r2SCAN+D3(BJ) predicts that an isolated sheet of S1 Sb4 Se2 Te3 (space group No. 8) (2 layers) has a computed Eg of 0.55 eV.
DFT (PBE) gives N5 Sc4 Y1 (space group No. 12) a shortest interatomic contact of 2.201 Å.